Calculated properties

compound  space group  functional  logarithmic volume derivative of the magnetic moment  bulk modulus [GPa]
Co1 F6 Zn2  C2/c  r2SCAN+U  0.01  65.2
Mn1 Pt2 Ti1  P4/mmm  r²SCAN  0.93  194
MnPd14Sb  P4/mmm  r²SCAN  0.25  174
Sc8PdAg2  C2/m  r²SCAN  0.30  73.8
Cu1 Ge1 Mn1 S4  Imma  r²SCAN  0.94  82.6
Cr1 Rh7  Fm3̄m  r²SCAN  1.69  257
Cr1 Hf1 O6 Ta1  P4₂nm  r2SCAN+U  0.22  228
Au2 La1 Y2  P4/mbm  r²SCAN  4.01  68.5